Compound & Case & Functional & Remark & Ru-Al bond length (min) [Å] & Maximum Ru–Al bond length [Å] & Shortest Ru–Ru bond [Å] & Longest Ru–Ru bond length [Å] & Ruthenium–tantalum bond distance to the adsorbate [Å] & Ruthenium–chlorine bond distance to the adsorbate [Å] \\
\hline
clean RuAl(110) surface & surface Ru atom (bonded to 6 Al and 4 Ru, and to Ta and Cl of the adsorbate; 0.1 Å above the adsorbate-free surface's top heavy atom; one of 2 alike) beside reacted TaCl5 (split into Cl4Ta (on Al and Ru) and Cl (on Al and Ru)), at a coverage of 1.00/nm² & r2SCAN+rVV10 & other products may be lower & 2.59 & 2.69 & 2.81 & 3.07 & 2.49 & 2.50 \\